Bi2OSe2 (space group Cmc21), on the lattice of Bi2OS2; r2SCAN; average nearest-neighbor distance 2.476 Å; mean first-shell distance at the Se site 3.068 Å
Ti2B (space group R3m); LDA; N(E) within ~0.2 eV of E_F 0.777 states/eV per atom
In2Ga2Se3Te (space group Cm), +2% biaxial strain in the (100) plane, other dimensions held; HSE06+D3(BJ) (remark: without LO-TO splitting); highest phonon wavenumber at q = 0 (without LO–TO splitting) 287 cm^-1
Y4Te3Se4 (space group C2/m); r2SCAN; crystal density 5.285 g/cm3; average nearest-neighbor distance 2.837 Å; a 7.009 Å; unit cell dimension b 14.02 Å; c 6.996 Å; angle between the a and c axes of the conventional cell 105.5 deg
CsK4H5 (space group C2/m), -1.5% biaxial strain in the (001) plane; MACE-MPA-0 (machine-learned potential); atomic volume 23.9 Å^3/atom
MnAu2 (space group I4/mmm); WC (remark: doubtful); mean carrier speed at the Fermi energy 7.816 10⁵ m/s
In3Ga2AsBi4 (space group Imm2); PBEsol; atomic volume 33.4 Å^3/atom
W2AlC (space group P63/mmc); HSE06; N(E) within ~0.2 eV of E_F 0.408 states/eV per atom
Ge2SnTe2S2 (space group Cm); LDA (remark: doubtful: it includes the strain energy of another functional's geometry); energy of mixing ΔE_mix (reference states: Ge2SnTe4 and Ge2SnS4, both in space group C2/m) 18.55 meV atom⁻¹
Ga5AlSb4As2 (space group P3m1); PBEsol; N(E) within ~0.4 eV of E_F 0.082 states/eV per atom; VRH shear modulus G 29.08 GPa; E_VRH 73.82 GPa; c11 92.54 GPa; c12 33.84 GPa; c13 29.55 GPa
TaMoW2 (space group Fm-3m); HSE06; atomic volume 16.2 Å^3/atom
VO2At (space group Cmcm); HSE06+D3(BJ); net magnetization 0.16 μ_B/atom
Ta4Te5Se3 (space group Cm); LDA (remark: doubtful: it includes the strain energy of another functional's geometry); energy of mixing ΔE_mix (reference states: TaSe2 and TaTe2, both in space group P-3m1) 8.460 meV atom⁻¹
Sc2InGaN4 (space group Pm), in the unit cell of Sc2InAlN4; PBEsol; lowest optical-branch frequency at the BZ center (negative for an imaginary mode) 99.55 cm^-1
RbInPH (space group P6_3mc); PBEsol; bulk elastic modulus 33 GPa
W3Zn (space group Pm-3n), on the lattice of Nb3Zn; HSE06; N(E) within ~0.2 eV of E_F 0.293 states/eV per atom
ZrGe5O3 (space group P31m); SevenNet-0 (machine-learned potential) (remark: doubtful: it relaxed to a cell whose proportions differ from the given one's by over 8%); lowest optical-branch frequency at the BZ center (negative for an imaginary mode) -72.94 cm^-1
antiperovskite Mn4N (space group Pm-3m); r2SCAN+SOC; calculated VBM–CBM gap 0.00 eV
Ba3SiSe2S2O (space group Cm); DD-r2SCANH; calculated VBM–CBM gap 4.44 eV
lithium indium disulfide (space group P3m1); MGGAC; harmonic average of the effective mass of holes over crystal directions 0.722 m_0
Mg2NiPd (space group Fm-3m); revTPSS; N(E) within ~0.2 eV of E_F 0.523 states/eV per atom; mean carrier speed at the Fermi energy 5.670 10⁵ m/s
Be2CdSe2Te (space group Cmc2_1); HSE06; calculated VBM–CBM gap 2.49 eV
FePd2Pt (space group P4/mmm); r2SCAN; crystal density 13.30 g/cm3; average nearest-neighbor distance 2.720 Å; average bond length from Pt to its 12 closest atoms 2.736 Å; average bond length from Pd to its 12 closest atoms 2.736 Å
MgPtRhIn (space group F-43m); LDA; formation energy from the elements -0.62 eV atom⁻¹
Hf2PdAu3 (space group P4mm); r2SCAN+D3(BJ)+SOC; formation energy from the elements -0.76 eV atom⁻¹
Li2KI3 (space group P-4m2), pressure: 4 GPa; r2SCAN; a 4.133 Å; c 10.34 Å; crystal density 4.077 g/cm3; average nearest-neighbor distance 2.767 Å; mean bond length between the K site and its 8 nearest neighbours 3.512 Å
Na3CuCl4 (space group I-42m); PBEsol; calculated VBM–CBM gap 1.92 eV
KNaSr2Br6 (space group R3); LDA; harmonic average of the effective mass of holes over crystal directions 0.999 m_0
TiAg2In4 (space group P4/mmm); r2SCAN; bulk resistivity at room temperature 24.0 μΩ-cm
In4GaAs4Sb (space group I-4m2); PET-OMAD-S (machine-learned potential); formation energy from the elements -0.17 eV atom⁻¹
InAlGe2 (space group P4/mmm); PET-OMAD-S (machine-learned potential) (remark: doubtful: it relaxed to a cell whose proportions differ from the given one's by over 8%); bulk elastic modulus 62 GPa
Sn2Hg2ZnS5 (space group R3m); r2SCAN (remark: doubtful: the gap is so narrow that the bands may be inverted); harmonic average of the effective mass of holes over crystal directions 0.285 m_0